Q: What does hybrid DFT (HSE06) give for amorphous In-Sn oxide (In:Sn = 9:1) (remark: a learned potential made the glass; not checked against measurements)?
A: The mean conduction-band effective mass is 0.207 m_e.

Task: estimate the ωB97X-D3(BJ) result for the gas-phase formation of ScCl2I and HCl from ScCl3 and HI by protonolysis.
Answer: Sc-I bond length in the first product (bond formed by the reaction) 2.61 Å, Mayer bond order of the new Sc-I bond in the first product 1.16, Hirshfeld partial charge on the Sc atom of the first product 0.62 e, interatomic distance R(H-Cl) of the newly created bond in the second product 1.28 Å and Mayer's bond order for the new hydrogen-chlorine bond in the second-listed product 0.99

Q: What does transition-state theory on r²SCAN+rVV10 give for the reaction HfCp2Cl2 → Hf(C5H5)2Cl* + Cl* (HfCp2Cl2 = dichlorobis(cyclopentadienyl)hafnium) on bare Pt(111) surface (1.07 nm² supercell, gas pressure 10 Pa) (remark: this method missed its lab check on sticking probabilities; a lower, reacted state exists; its electronic state is in doubt; the saddle covers only part of the step; the saddle may be that of another motion)?
A: The lg(A/s⁻¹) for the forward reaction of the adsorbed reactant, T = 250 °C is 12.9 and the log10 k_fwd (k_fwd in s⁻¹, adsorbed reactant) at 250 °C is 10.6.

Q: What does scalar-relativistic PBE0 give for the oxygen–mercury neutral-atom pair in isolation (energies in the center-of-mass system, collision at zero impact parameter, lowest state found) (remark: not checked against measurements)?
A: The internuclear separation at closest approach for E = 1 eV is 1.655 Å, the internuclear separation at closest approach for E = 3 eV is 1.527 Å, the internuclear separation at closest approach for E = 10 eV is 1.352 Å, the internuclear separation at closest approach for E = 30 eV is 1.159 Å, the internuclear separation at closest approach for E = 100 eV is 0.922 Å and the internuclear separation at closest approach for E = 300 eV is 0.707 Å.

Task: estimate the harmonic transition-state theory on rev-vdW-DF2 result for the conversion of adsorbed MoO(OH)I2 and adsorbed hydrogen into adsorbed MoOI2 and adsorbed H2O on Mo(111) (remark: this method missed its lab check on barriers; the barrier may be far too high, as the path may not begin at the reactant's lowest pose; probably too high; only an estimate, as no saddle converged).
Answer: log10 of the forward rate constant in s⁻¹ at 200 °C, per site at unit coverages -12.0, log10 of the forward rate constant in s⁻¹ at 300 °C, per site at unit coverages -7.4 and log10 of the forward rate constant in s⁻¹ at 400 °C, per site at unit coverages -4.2

Task: estimate the LAK on r²SCAN geometries result for an O atom (bonded to 3 In; 3.67 Å from the defect) at an O vacancy holding two H (charge +2; as one H on metal and a hydroxyl; the missing O was bonded to 2 In, 1 Ga and 1 Zn; nearest metals Ga at 2.0 Å, In at 2.2 Å, Zn at 2.5 Å, In at 2.5 Å and Zn at 3.2 Å) in amorphous InGaZnO4 (remark: such values missed their lab check; a learned potential made the glass).
Answer: electric quadrupole coupling constant C_Q of the O-17 nucleus 4.99 MHz

Q: What does scalar-relativistic CCSD(T) give for an isolated pair of neutral Li and Hf atoms (lowest electronic state found, relative to the separate atoms) (remark: not checked against measurements)?
A: The interaction potential at an internuclear distance of 0.4 Å is 677.9 eV, the interaction potential at an internuclear distance of 0.45 Å is 486.2 eV, the interaction potential at an internuclear distance of 0.5 Å is 355.3 eV and the interaction potential at an internuclear distance of 0.6 Å is 200.7 eV.

Task: estimate the DFT (PBEsol) result for LiNbO3 (R3c) (LiNbO3-type structure, in shear on (0001) along [1-100], other stresses relaxed) (remark: the same calculation in r2SCAN missed its lab check).
Answer: ideal shear strength (ISS) taken as the first peak in true stress 6.08 GPa